Calculated properties

| Formula | Symmetry | System | Method | Remark | Result |
|---|---|---|---|---|---|
| ordered In₁.₅Ga₀.₅O₃ | Ia3̄, cubic | - | HSE06 | or more | least vertical distance from the electrons' band to the next, near its edge, in HSE06 3 eV |
| Ga₄Al₂O₉ | C2/m, monoclinic | carriers: electrons | HSE06 | - | least vertical distance from the electrons' band to the next, near its edge, in HSE06 0.62 eV; least vertical distance from the electrons' band to the next, near its edge, in HSE06, up to 5 eV 0.62 eV |
| 2H-SiC | P63mc | - | HSE06 | or more | least vertical distance from the electrons' band to the next, near its edge, in HSE06 3 eV; least vertical distance from the electrons' band to the next, near its edge, in HSE06, up to 5 eV 5.00 eV |